Calculated properties

| Crystal | Symmetry | Case | Method | Remark | ²⁹Si isotropic hyperfine coupling constant [MHz] | Anisotropic HF interaction constant b for ²⁹Si (defined by A∥ = a + 2b) [MHz] |
|---|---|---|---|---|---|---|
| alpha-quartz SiO2 | P3221 | C on Si's site next to interstitial K, charge 0, spin 1/2, about C1 symmetry, nucleus: Si with 4 O at 1.60 to 1.62 Å, 2.86 Å from the atom with the most spin | DD-PBE0 on HSE06 geometries | the isotropic part lacks core polarization | -36.6 | -3.09 |
| AlN | - | Si<sub>Al</sub>-Ti<sub>Al</sub> pair, charge -1, spin 3/2, about C1 symmetry, nucleus: Si with 4 N at 1.68 to 1.79 Å, part of the defect, 3.21 Å from the atom with the most spin | r²SCAN on HSE06 geometries | the isotropic part lacks core polarization | -34.0 | -0.78 |